formula; symmetry; theory; result
NbAlC; P4/nmm, tetragonal; LAK; electronic density of states near the Fermi level (within about 0.2 eV) 0.430 states/eV per atom
Ti2MoPd; Fm-3m, cubic; GGA-PBEsol; "electronic density of states near the Fermi level (within about 0.2 eV) 0.455 states/eV per atom; mean carrier speed at the Fermi energy 3.859 10⁵ m/s; shear modulus (VRH average) 81.64 GPa; Hill-averaged Young's modulus 214.1 GPa; elastic tensor component C11 322.2 GPa; elastic tensor component C12 122.8 GPa"